crystal; space group; system; method; DOS within ~0.2 eV of E_F [states/eV per atom]
NbMo₅; P2/m, no. 10; (100)-oriented surface, 11.0 Å film; DFT-PBEsol; 0.864